Computed values

formula & symmetry & theory & atomic volume [Å³ per atom] \\
\hline
orthorhombic NiSnGe & No. 62 & r²SCAN & 17.7 \\
CsRb2PdCl5 & P4/mbm & r2SCAN+rVV10 & 30.7 \\